Simulation summary

Crystal, Symmetry, Theory, Theoretical density [g cm⁻³], ΔE vs. competing phases [meV atom⁻¹]
monoclinic Ca7Fe2O9, "Cm, no. 8", r2SCAN+U, 3.84, 40
orthorhombic Cs2LiMnO4, "Pmn2_1, no. 31", r2SCAN+U, 4.50, 42